formula & symmetry & case & theory & remark & result \\
\hline
zirconium monosulfide & #129 & ε_[100] = +1%, uniaxial & MACE-MPA-0 (machine-learned potential) & - & strain energy 0.736 meV per atom; uniaxial stress (tension positive) 1.304 GPa \\
C14H8N2Se3 & Pca21 & - & rVV10 & - & calculated smallest valence-to-conduction band gap at the same k-point 1.146 eV \\
NiVY$_2$O$_6$ & #148 & - & PBEsol & doubtful & E$_f$ -2.71 eV/atom \\
CuCa & #221 & using the CaZn cell parameters & r2SCAN & - & C$_{44}$ 14.87 GPa; Poisson's ratio ν$_H$ in the Hill approximation 0.258; longitudinal sound speed in the polycrystalline material 3.696 km/s; transverse sound velocity v$_t$ of the polycrystalline aggregate 2.110 km/s; Debye temperature Θ$_D$ from the average sound velocity 240.7 K \\
AlMo$_4$W$_2$Ti & #160 & - & PBEsol & - & average volume per atom 15.3 Å^3/atom \\
Ni2Cu2InSn & P-6m2 & - & HSE06 & - & calculated energy gap 0.00 eV \\
Mg$_4$SSe$_3$ & #25 & - & TASK & doubtful & orientationally averaged effective hole mass (harmonic average) 0.993 m_e \\
ZrFe$_2$Ge$_2$ & #139 & - & PBEsol & doubtful & DOS within ~0.2 eV of E$_F$ 1.023 states/eV per atom; largest local spin magnetic moment μ$_{spin}$ 1.002 Bohr magnetons \\
PtNiHf$_5$Ti & #25 & - & BEEF-vdW & doubtful: it includes the strain energy of another functional's geometry & E$_f$ -0.26 eV/atom \\
WMo$_3$Ni$_4$O$_{16}$ & #5 & - & r2SCAN & - & E$_f$ -1.91 eV/atom \\
La4SnPbO10 & P2/m & +1.5% uniaxial strain along [010] & PET-OMat-S (machine-learned potential) & - & strain energy 1.961 meV per atom; uniaxial stress (tension positive) 2.980 GPa \\
sulphur & #154 & - & LDA & doubtful: it relaxed to a cell whose proportions differ from the given one's by over 8% & orientationally averaged effective hole mass (harmonic average) 1.358 m_e \\
niobium diphosphide & #12 & +2% biaxial strain parallel to (001) & N12 & - & average volume per atom 15.4 Å^3/atom \\
aluminum tetraoxycarbide & #36 & ε_[100] = +0.5%, uniaxial & HSE06 & - & calculated smallest valence-to-conduction band gap at the same k-point 5.308 eV; median energy of optical excitations 10.88 eV; strain energy 0.208 meV per atom; uniaxial stress (tension positive) 1.155 GPa \\
InAuMg$_2$S$_4$ & #121 & +2% biaxial strain parallel to (001) & PBEsol & - & strain energy 2.812 meV per atom; mean in-plane stress (negative in compression) 0.986 GPa \\
B$_5$AlN$_4$As$_2$ & #146 & - & MACE-MPA-0 (machine-learned potential) & - & bulk elastic modulus 130 GPa \\
HfLu$_2$N$_2$S$_2$ & #139 & using the Ce$_2$HfN$_2$S$_2$ cell parameters & HSE06 & - & calculated smallest valence-to-conduction band gap at the same k-point 1.963 eV \\
Mo$_8$Hf & #139 & - & r2SCAN & - & average volume per atom 16.1 Å^3/atom \\
Al$_4$MgLi & #216 & - & PBEsol & - & softest optical mode frequency at q = 0 (negative if unstable) 100.1 cm⁻¹ \\
Ir$_2$BC$_3$ & #42 & - & PBEsol & doubtful & Young's modulus (Voigt–Reuss–Hill average) 505.4 GPa; Poisson's ratio ν$_H$ in the Hill approximation 0.235; longitudinal sound speed in the polycrystalline material 6.612 km/s \\
C6H8N2O2 & P21/c & -2% biaxial strain in the (010) plane & HSE06+D3 & - & longest O–neighbour distance in the first coordination sphere 1.286 Å; out-of-plane strain normal to (010) 0.897 % \\
GaNiAgSc & #187 & - & HSEsol & doubtful: it includes the strain energy of another functional's geometry & relative energy vs. the P63mc polymorph 9.32 meV per atom \\
RhIrTa$_6$ & #200 & - & PBEsol & - & DOS within ~0.2 eV of E$_F$ 0.458 states/eV per atom; G$_{VRH}$ 124.2 GPa; Young's modulus (Voigt–Reuss–Hill average) 320.2 GPa; C$_{11}$ 504.9 GPa; C$_{12}$ 125.8 GPa; C$_{44}$ 93.05 GPa \\
Ag$_4$CoY$_5$ & #123 & - & HSE06 & - & calculated energy gap 0.00 eV \\